Computed values

Calculations on SiH3SiHSiH3 adsorbed on Co/Si-terminated CoSi(100) precovered with 1.9 (Cp) per nm² (1.56 nm² cell) with RPBE//rev-vdW-DF2 (remark: the same calculation in rev-vdW-DF2 missed its lab check on clean surfaces) yield a formation energy (reference species: SiH₄(g), H₂(g)) of -1.56 eV. Calculations on CH2C(O)CHC(CH)O adsorbed on Al/Ru-terminated RuAl(110) with r2SCAN+rVV10//rev-vdW-DF2 (remark: the same calculation in rev-vdW-DF2 missed its lab check; the slab's lower magnetic state isn't used) yield a formation energy relative to CH₄(g), H₂O(g) and H₂(g) of 5.33 eV. Calculations on a Ge vacancy near the interface of SiO2 on Si0.75Ge0.25(110) strained to Si (2.8 Å into the Si0.75Ge0.25 from interface 1, at a site bonded to 4 Si, Fermi level at the VBM of Si0.75Ge0.25, against Ge) with DFT (r2SCAN) (remark: one site in one model; a nearby site is lower; a lower state of another sort isn't counted; not checked against measurements) yield an E_form(q = +1) of 4.38 eV and an E_form(q = -2) of 4.73 eV. Calculations on interstitial hydrogen in amorphous indium gallium magnesium oxide (In:Ga:Mg = 1:1:1) (averaged over sites, EF = CBM, ½H₂ reference) with HISS (remark: a learned potential made the glass; not checked against measurements; some of its traps are shallow in r2SCAN, and may ionise in a larger cell) yield an E_form, charge state -1 of 0.10 eV. Calculations on interstitial O near the interface of monoclinic HfO2(001) on amorphous SiO2 (5.2 Å into the amorphous SiO2 from interface 2, bonded to 1 O + 2 Si at charge +1, bonded to 2 Si at charge -2, Fermi level at the VBM of monoclinic HfO2, against O2 molecules) with DFT (r2SCAN) (remark: one site in one model; not checked against measurements) yield an E_form(q = +1) of 2.27 eV, an E_form(q = 0) of 1.32 eV and an E_form(q = -1) of 3.36 eV. With HISS, we obtain for interstitial O atom in the vicinity of the a-HfO₂/a-InGaZnO₄ interface (3.8 Å into the amorphous HfO2 from interface 1, bonded to 3 Hf at charge +2, bonded to 1 Ga + 2 Hf + 1 In at charge -2, Fermi level at the VBM of amorphous InGaZnO4, against O2 molecules) (remark: one site in one model; the defect moves or rebonds away from this site; not checked against measurements) an E_form(q = +1) of -1.25 eV, an E_form(q = 0) of 0.57 eV and an E_form(q = -1) of 4.16 eV. Calculations on Cl on O's site in amorphous In-Ga-Zn oxide (In:Ga:Zn = 4:2:3) (at an O site originally bonded to In at 2.05 Å, In at 2.10 Å, In at 2.11 Å, Fermi level at the conduction band minimum, against ½Cl2 and ½O2) with DFT (r2SCAN) (remark: a learned potential made the glass; not checked against measurements; one site in one model; includes a lasting rearrangement of the glass) yield an E_form, charge state +1 of 1.05 eV. With r2SCAN+rVV10//rev-vdW-DF2, we obtain for CHCCHCHCHC adsorbed on Ni/Si-terminated NiSi(010) (axes b < a < c) (remark: the same calculation in rev-vdW-DF2 missed its lab check; the surface itself rearranges) a formation energy (reference species: CH₄(g), H₂(g)) of 6.64 eV. Calculations on near-interface N_O in an a-HfO₂/a-InGa₃Zn₂O₈ stack (5.5 Å into the amorphous HfO2 from interface 1, at a site bonded to 4 Hf, Fermi level at the VBM of amorphous InGa3Zn2O8, against N2 molecules and O2 molecules) with DFT (r2SCAN) (remark: one site in one model; not checked against measurements) yield an E_form(q = 0) of 5.12 eV and an E_form(q = -1) of 6.79 eV. Calculations on CH2 adsorbed on Rh(111) precovered with 1.3 hfac per nm² (1.57 nm² cell, hfac: hexafluoroacetylacetonate) with optB88-vdW//rev-vdW-DF2 (remark: the same calculation in rev-vdW-DF2 missed its lab check on clean surfaces) yield a formation energy (reference species: CH₄(g), H₂(g)) of 0.73 eV. Calculations on Zr(CH3) adsorbed on Al-terminated D023-ZrAl3(110) with rev-vdW-DF2 (remark: this method missed its lab check) yield an E_form (ref. Zr(s), CH₄(g), H₂(g)) of 0.47 eV. Calculations on CH₂CH₂CO on Ir(100) with rev-vdW-DF2 (remark: this method missed its lab check) yield a formation energy relative to CH₄(g), H₂O(g) and H₂(g) of 2.08 eV.